formula & system & functional & remark & relative energy (bulk P42/mnm rutile plus free H2O at 0 K taken as zero) [meV per cation] \\
\hline
unsupported (101) slab of rutile TiO2 (space group P42/mnm) containing 6 cation layers & 2×1 surface unit cell, area 50 Å², H2O adsorbed on both sides, 7 on each & r2SCAN+rVV10 & not checked against measurements; these methods wrongly put other TiO2 phases below rutile & -254.6 \\